| compound | case | functional | remark | core-level O 1s binding-energy shift (relative to its element's mean in the defect-free film) [eV] |
|---|---|---|---|---|
| amorphous In-Zn oxide (In:Zn = 1:5) | O atom (of a hydroxyl; neighbours Zn at 1.91 Å (which has 4 O), Zn at 1.94 Å (4 O), Zn at 2.13 Å (5 O); H at 0.994 Å; 0.99 Å from the defect) at interstitial H (charge -1; as a hydroxyl; nearest metals Zn at 2.0 Å, Zn at 2.3 Å, Zn at 2.5 Å, Zn at 2.5 Å and Zn at 2.8 Å) | HSE06 ΔSCF on r2SCAN geometries | a learned potential made the glass; it may ionize in a larger cell; metals trap two of the electrons, and in HSE06 such forms are almost never as stable as charge +1; without the cell's charged background, about 0.2 eV higher per unit of positive charge | 1.00 |